Titanium-site niobium in titanium tetrafluoride [Pnma, no. 62] (site 4c at 0.07 0.25 0.14) was studied in r²SCAN+rVV10 with HSE06 band edges (remark: further charges may be stable), where its (+/0) defect level below the bottom of the conduction band equals 0.99 eV.
Within r²SCAN with HSE06 band edges, an oxygen interstitial in GeMg6O8 [Fm-3m, no. 225] is found to have a (−/2−) defect level below the bottom of the conduction band of 0.75 eV.
Within r²SCAN with HSE06 band edges, strontium-site erbium in N8O6P6Sr3 [P-3, no. 147] (site 1a at 0 0 0) (remark: 4f levels left out) is found to have a (−/3−) defect level below the bottom of the conduction band of 1.80 eV.
V on Li's site in Na2Li(NH2)3 [P42/m] was studied in r²SCAN with HSE06 band edges (remark: further charges may be stable), where its (+/0) defect level below the bottom of the conduction band equals 0.18 eV.
Interstitial B in LaB3O6 [C2/c] was studied in r²SCAN with HSE06 band edges (remark: further charges may be stable), where its (2−/3−) defect level below the bottom of the conduction band equals 1.13 eV.
Within HSE, a scandium interstitial in P3ScSr3 [P21/c, no. 14] (remark: further charges may be stable) is found to have a (2+/+) defect level below the bottom of the conduction band of 0.51 eV.
Within r²SCAN with HSE06 band edges, an oxygen interstitial in magnesium orthovanadate [R-3m, no. 166] is found to have a (0/−) defect level below the bottom of the conduction band of 1.26 eV.
Oxygen-site chlorine in monoclinic bismuth titanate (site 2a at 0.22 0.3 0.19) was studied in r²SCAN with HSE06 band edges (remark: further charges may be stable), where its (+/0) defect level below the bottom of the conduction band equals 0.51 eV.
The oxygen vacancy in normal spinel magnesium orthotitanate was studied in DD-RSH-CAM, where its (0/−) defect level below the bottom of the conduction band equals 1.26 eV.
Within DD-RSH-CAM, O vacancy in HfTiO4 [I-4m2] (site 4e at 0 0 0.21) (remark: further charges may be stable; By its imaginary polar vibration the perfect crystal would distort at 0 K, and these numbers are for the undistorted form) is found to have a (2+/+) defect level below the bottom of the conduction band of 0.95 eV.
Neodymium-site zirconium in NaNdO4Ti [P4/nmm, no. 129] was studied in DD-RSH-CAM (remark: further charges may be stable; The perfect crystal gains by a distortion that a defect or a carrier set off in another calculation, so it is probably unstable at 0 K, and these numbers are for the undistorted form; 4f levels left out), where its (+/0) defect level below the bottom of the conduction band equals 0.56 eV.
The oxygen vacancy in tristrontium tungstate [P21/c, no. 14] was studied in DD-RSH-CAM (remark: further charges may be stable; From another starting structure this defect rearranged the whole cell, so a lower form exists, its energies are upper limits, and its levels may be wrong), where its (+/0) defect level below the bottom of the conduction band equals 1.26 eV.
Bromine-site sulfur in Br11CsNb4 [Pmma, no. 51] (site 4j at 0.09 0.5 0.22) was studied in r²SCAN+rVV10 with HSE06 band edges, where its (0/−) defect level below the bottom of the conduction band equals 0.29 eV.
The oxygen vacancy in Ba5ClO15Re3 [P63cm, no. 185] (site 12d at 0.13 0.39 0.94) was studied in r²SCAN with HSE06 band edges (remark: further charges may be stable), where its (2+/+) defect level below the bottom of the conduction band equals 1.67 eV and its (+/0) defect level below the bottom of the conduction band equals 0.99 eV.
Within r²SCAN with HSE06 band edges, a hafnium-on-calcium antisite in CaHf4O12Sr3 [Pm, no. 6] is found to have a (0/−) defect level below the bottom of the conduction band of 0.40 eV and a (−/2−) defect level below the bottom of the conduction band of 0.18 eV.
Within r²SCAN with HSE06 band edges, barium-site lanthanum in Ba6Nb4O18Sn [R-3m, no. 166] (site 6c at 0 0 0.09) (remark: further charges may be stable) is found to have a (+/0) defect level below the bottom of the conduction band of 0.67 eV.
Magnesium-site manganese in MgN5O2P3Sr [P21/c, no. 14] was studied in r²SCAN with HSE06 band edges, where its (−/3−) defect level below the bottom of the conduction band equals 0.28 eV.
Hydrogen at an interstitial site in ilmenite O3SnTi was studied in DD-RSH-CAM, where its (+/0) defect level below the bottom of the conduction band equals 0.87 eV and its (0/−) defect level below the bottom of the conduction band equals 0.50 eV.
O vacancy in M-type LuTaO4 [C2/c] (site 8f at 0.25 0.47 0.22) was studied in r²SCAN with HSE06 band edges, where its (−/2−) defect level below the bottom of the conduction band equals 0.22 eV.
Within r²SCAN+rVV10 with HSE06 band edges, tellurium-site iron in Bi6O12Te [R-3, no. 148] (remark: further charges may be stable) is found to have a (3−/5−) defect level below the bottom of the conduction band of 0.70 eV.
Within r²SCAN with HSE06 band edges, a tantalum-on-strontium antisite in O9Sr4Ta2 [P63/m, no. 176] (site 2b at 0 0 0) (remark: From another starting structure this defect rearranged the whole cell, so a lower form exists, its energies are upper limits, and its levels may be wrong) is found to have a (−/3−) defect level below the bottom of the conduction band of 0.38 eV.
Within r²SCAN with HSE06 band edges, a vanadium interstitial in O11Se2V2 [C2/c, no. 15] is found to have a (0/−) defect level below the bottom of the conduction band of 0.25 eV.
Within r²SCAN with HSE06 band edges, the oxygen vacancy in KLi4NbO5 [P-1, no. 2] (site 2i at 0.42 0.71 0.87) is found to have a (0/−) defect level below the bottom of the conduction band of 0.64 eV.
Within r²SCAN with HSE06 band edges, titanium-site iron in Ba4O10Ti3 [Fmm2, no. 42] (site 8c at 0 0.14 0.49) is found to have a (−/2−) defect level below the bottom of the conduction band of 0.69 eV.